| formula | space group | system | functional | remark | formation energy [eV] |
|---|---|---|---|---|---|
| MgIr2O6 | P42/mnm | neutral Ir vacancy, 36-atom cell, from the pure elements | GGA-PBEsol | - | 5.4 |
| tetragonal CoGaMo | I4mm | neutral molybdenum antisite on the gallium site, 27-atom supercell, referenced to the pure elements | r²SCAN | doubtful | 0.8 |
| Mg2Cd4Se3Te3 | Cm | neutral Mg vacancy (next to 3 Se and 1 Te), 36-atom cell, from the pure elements | WC | doubtful: it includes the strain energy of another functional's geometry | 4.2 |
| orthorhombic Mo₄Nb₃Ta | Pmmm | neutral vacancy on the niobium sublattice (site 1 of 2), 32-atom supercell, referenced to the pure elements | r²SCAN | - | 4.8 |
| tetragonal Co₂FeNi₄Pd | P4̄m2 | neutral iron antisite on the nickel site (next to 4 Co, 4 Ni and 4 Pd), 32-atom supercell, referenced to the pure elements | r²SCAN | - | -0.3 |
| trigonal GeO₆SiSn | P312 | neutral vacancy on the oxygen sublattice, 27-atom supercell, referenced to the pure elements | LAK | doubtful: it includes the strain energy of another functional's geometry | 5.3 |
| monoclinic AlAs₄In₆P₃ | Cm | neutral vacancy on the indium sublattice (site 4 of 6), 42-atom supercell, referenced to the pure elements | r²SCAN | doubtful: the cells may differ in a second way, such as a distortion that only some of them made, so their differences needn't come from the stated change | 1.8 |
| rhombohedral AlF₆Ir | R3̄ | neutral vacancy on the aluminum sublattice, 32-atom supercell, referenced to the pure elements | SevenNet-l3i5+D3(BJ) (machine-learned potential) | - | 8.9 |